{"formula": "t-Hf0.5Zr0.5O2:Ba (P42/nmc) with 6.25% Ba on the cation sublattice and 3.12% charge-compensating V_O on the O sublattice", "case": "lattice-matched to the polar phase's (001) plane under 0% biaxial strain, own minimum-energy orientation, cation disorder from a single Hf15Zr15Ba2O62 SQS", "xc": "HSE06 on r2SCAN+rVV10 geometries", "remark": "not checked against measurements; the tetragonal cell is distorted, and is tetragonal only on average", "highest occupied state relative to that of the polar Pca2_1 film (anion alignment) [eV]": -0.05, "ΔE_CBM vs polar Pca21 film (anion alignment) [eV]": 0.15}
{"formula": "antipolar o-ZrO2 (Pbca) with 3.12% anion-site N doping compensated by V_O on 1.56% of O sites", "case": "constrained to polar-phase (111) (ε_biaxial = -2%), own most stable orientation, Zr32O61N2 per cell", "xc": "HSE06 on r2SCAN+rVV10 geometries", "remark": "not checked against measurements", "highest occupied state relative to that of the polar Pca2_1 film (anion alignment) [eV]": 0.07, "ΔE_CBM vs polar Pca21 film (anion alignment) [eV]": -0.20}
{"formula": "t-HfO2:Gd (P42/nmc) with 12.5% Gd on the cation sublattice and 3.12% charge-compensating V_O on the O sublattice", "case": "lattice-matched to the polar phase's (111) plane under -2% biaxial strain, own minimum-energy orientation, cation disorder from a single Hf28Gd4O62 SQS", "xc": "HSE06 on r2SCAN+rVV10 geometries", "remark": "not checked against measurements; the tetragonal cell is distorted, and is tetragonal only on average; 4f levels left out", "highest occupied state relative to that of the polar Pca2_1 film (anion alignment) [eV]": -0.05, "ΔE_CBM vs polar Pca21 film (anion alignment) [eV]": 0.57}
{"formula": "monoclinic (P21/c) Hf0.5Zr0.5O2 with Mg on 3.12% of the cation sites and compensating vacancies on 1.56% of the O sites", "case": "clamped to the polar phase's (001) plane at +3% biaxial strain, in its own lowest orientation, one quasi-random Zr16Hf15MgO63 cell", "xc": "HSE06 on r2SCAN+rVV10 geometries", "remark": "not checked against measurements", "highest occupied state relative to that of the polar Pca2_1 film (anion alignment) [eV]": 0.05, "ΔE_CBM vs polar Pca21 film (anion alignment) [eV]": 0.20}
{"formula": "antipolar orthorhombic (Pbca) ZrO2 doped with 6.25 cat.% In, charge-compensated by oxygen vacancies on 1.56% of the O sites", "case": "lattice-matched to the polar phase's (001) plane under +2% biaxial strain, own minimum-energy orientation, cation disorder from a single Zr30In2O63 SQS", "xc": "HSE06 on r2SCAN+rVV10 geometries", "remark": "not checked against measurements", "highest occupied state relative to that of the polar Pca2_1 film (anion alignment) [eV]": -0.08, "ΔE_CBM vs polar Pca21 film (anion alignment) [eV]": -0.07}
{"formula": "P21/c Hf0.5Zr0.5O2 with 6.25% of the cations replaced by Sn", "case": "lattice-matched to the polar phase's (111) plane under +2% biaxial strain, own minimum-energy orientation, cation disorder from a single Hf15Zr15Sn2O64 SQS", "xc": "HSE06 on r2SCAN+rVV10 geometries", "remark": "not checked against measurements", "highest occupied state relative to that of the polar Pca2_1 film (anion alignment) [eV]": -0.15, "ΔE_CBM vs polar Pca21 film (anion alignment) [eV]": -0.10}
{"formula": "tetragonal (P42/nmc) Hf0.5Zr0.5O2 with Ga on 12.5% of the cation sites and compensating vacancies on 3.12% of the O sites", "case": "clamped to the polar phase's (001) plane at -2% biaxial strain, in its own lowest orientation, one quasi-random Hf14Zr14Ga4O62 cell", "xc": "HSE06 on r2SCAN+rVV10 geometries", "remark": "not checked against measurements; the tetragonal cell is distorted, and is tetragonal only on average", "highest occupied state relative to that of the polar Pca2_1 film (anion alignment) [eV]": -0.02, "ΔE_CBM vs polar Pca21 film (anion alignment) [eV]": -0.08}